Compound & System & Method & Remark & Result \\
\hline
reaction Ru(CH3)Cp(CO)2* → Ru(CH3)(CO)2* + (Cp)* on Ru(0001) precovered with 6.3 CH3 per nm² & 1.59 nm² cell & r²SCAN+rVV10//rev-vdW-DF2 & the same calculation in rev-vdW-DF2 missed its lab check on clean surfaces' barriers; the layer rearranges into a higher form than its reference, and a lower one may exist; the search may have missed a lower arrangement of the layer; a lower path may have been missed; only an estimate, as no saddle converged & activation barrier from the adsorbed reactant 2.20 eV; energy of the transition state relative to the gas-phase reactant 0.58 eV \\
the reaction CH3C(CH2)NCCH3* → CH3CNC(CH2)CH2* + H* on Al/Cu-terminated θ-CuAl2(101) & - & RPBE//rev-vdW-DF2 & - & activation barrier from the adsorbed reactant 1.10 eV \\
the reaction CHCHCCHCCHCH* → CHCHCCHC* + C2H2* on Al/Cu-terminated η2-CuAl(001) (axes b < c < a) & - & rev-vdW-DF2 & this method missed its lab check & activation barrier from the adsorbed reactant 2.17 eV \\
the reaction HCOOH* → HCOO* + H* on Ir(111) precovered with 1.9 hfac per nm² & 1.61 nm² cell, hfac: hexafluoroacetylacetonate & optB88-vdW//rev-vdW-DF2 & the same calculation in rev-vdW-DF2 missed its lab check on clean surfaces' barriers & activation barrier from the adsorbed reactant 0.47 eV; reverse activation barrier from the separately adsorbed products 1.05 eV \\
dissociation of Si(CH$_{3}$)$_{3}$(OC(CH$_{3}$)(CHC(CH$_{3}$)(O)))* into acac* and Si(CH$_{3}$)$_{3}$* on the Cu(111) surface & acac: acetylacetonate & optB88-vdW//rev-vdW-DF2 & the same calculation in rev-vdW-DF2 missed its lab check & activation barrier from the adsorbed reactant 1.56 eV; energy of the transition state relative to the gas-phase reactant 0.31 eV \\
Cl loss from SiHCl$_{3}$* to give SiHCl$_{2}$* and Cl* on the Si-terminated (112) facet of tetragonal-phase MoSi$_{2}$ already covered by 8.1 Cl adatoms per nm² & 1.24 nm² cell & r²SCAN+rVV10//rev-vdW-DF2 & the same calculation in rev-vdW-DF2 missed its lab check on clean surfaces' barriers; the surface itself rearranges; the layer has a lower arrangement that the search missed; the layer rearranges into a higher form than its reference, and a lower one may exist; may include a further rebuilding of the surface & activation barrier from the adsorbed reactant 3.00 eV \\
the reaction RuCl4* → RuCl3* + Cl* on Al-terminated RuAl(100) precovered with 4.7 C2H5 per nm² & 1.07 nm² cell & optB88-vdW//rev-vdW-DF2 & the same calculation in rev-vdW-DF2 missed its lab check on clean surfaces' barriers; the layer rearranges into a higher form than its reference, and a lower one may exist; the barrier may be too high, as the path starts above the reactants' lowest state & activation barrier from the adsorbed reactant 0.48 eV \\
Rh(CH$_{3}$C(O)CHC(CH$_{2}$)O)(C$_{2}$H$_{4}$)$_{2}$* → Rh(C$_{2}$H$_{4}$)$_{2}$* + CH$_{3}$C(O)CHC(CH$_{2}$)O* on Rh(100) & - & optB88-vdW//rev-vdW-DF2 & the same calculation in rev-vdW-DF2 missed its lab check; the barrier may be too low, as DFT didn't follow the whole path; the saddle is mainly another motion than the bond's breaking & activation barrier from the adsorbed reactant 0.54 eV \\
reaction ZrHCpCl2* → ZrCpCl2* + H* on Al-terminated D023-ZrAl3(110) & - & RPBE//rev-vdW-DF2 & - & activation barrier from the adsorbed reactant 0.46 eV \\
the reaction Al(iPr-amd)Cl* → Al(iPr-amd)* + Cl* on Al-terminated NiAl(100) & iPr-amd: N,N'-diisopropylacetamidinate & optB88-vdW//rev-vdW-DF2 & the same calculation in rev-vdW-DF2 missed its lab check & activation barrier from the adsorbed reactant 0.74 eV \\
CHNC(a) → CH(a) + CN(a), CoSi$_{2}$(110), Co/Si termination & - & optB88-vdW//rev-vdW-DF2 & the same calculation in rev-vdW-DF2 missed its lab check & activation barrier from the adsorbed reactant 1.08 eV \\
reaction SiH$_{3}$CH$_{3}$* → SiH$_{2}$CH$_{3}$* + H* on Si-terminated PtSi(011) (axes b < a < c) precovered with 7.6 F per nm² & 1.58 nm² cell & r²SCAN+rVV10//rev-vdW-DF2 & the same calculation in rev-vdW-DF2 missed its lab check on clean surfaces' barriers; the surface itself rearranges; the layer rearranges into a lower form than its reference; it may split as it lands; the layer has a lower arrangement that the search missed; the saddle has no imaginary mode on a rigid slab; counts from the reactant's rearranged layer; the top may be too high, as its layer is in a higher form than the reactant's; may include a further rebuilding of the surface & activation barrier from the adsorbed reactant 0.69 eV \\
elementary step *N$_{2}$H$_{4}$ → 2 *NH$_{2}$ on Mo(321) in the presence of 2.7 preadsorbed CH$_{2}$CHCH$_{2}$ species per nm² & 1.11 nm² cell & RPBE//rev-vdW-DF2 & the layer rearranges into a higher form than its reference, and a lower one may exist & activation barrier from the adsorbed reactant 0.10 eV \\
the reaction TiCpCl3* → TiCpCl2* + Cl* on Si-terminated C49-TiSi2(021) (axes a < c < b) & - & r²SCAN+rVV10//rev-vdW-DF2 & the same calculation in rev-vdW-DF2 missed its lab check; an adsorbed state has a lower form, perhaps behind a barrier; DFT didn't follow the whole path & activation barrier from the adsorbed reactant 0.20 eV \\
dissociation of adsorbed SiH$_{3}$CH$_{3}$ into adsorbed SiH$_{2}$CH$_{3}$ and adsorbed H on the Si-terminated (011) surface of IrSi (b < a < c setting) precovered with 7.6 Si per nm² & 1.57 nm² cell & r²SCAN+rVV10//rev-vdW-DF2 & the same calculation in rev-vdW-DF2 missed its lab check on clean surfaces' barriers & activation barrier from the adsorbed reactant 0.19 eV; reverse activation barrier from the separately adsorbed products 1.38 eV; energy of the transition state relative to the gas-phase reactant -0.21 eV \\
reaction Ni(Cp)* → Ni* + (Cp)* on Ni/Si-terminated NiSi(010) (axes b < a < c) & - & rev-vdW-DF2 & this method missed its lab check & activation barrier from the adsorbed reactant 0.73 eV \\